Calculated properties

formula, symmetry, case, expt., functional, computed E_gap [eV]
LuPdGe, P63mc, -, -, PBEsol, 0.00
CaMg2Sb2, P-3m1, -, -, PBEsol, 0.67
A15 V3Sb, -, -, "band gap 0 eV (A15, a metal, no gap)", PW91, 0.00
wurtzite GaN, P63mc, "-2.25% biaxial strain in the (0001) plane, other dimensions held", "unstrained GaN (2H, P63mc): band gap 3.4 eV", PBEsol, 2.10
KVF3, Pm-3m, on the lattice of KMgF3, -, RPBE, 0.90
HfTiSi4, F222, -, -, PBEsol, 0.00
zinc-blende AlP, F-43m, -, band gap 2.52 eV, GW (G0W0@PBEsol), 2.20
HgInO2, P6_3/mmc, -, -, SCAN, 0.00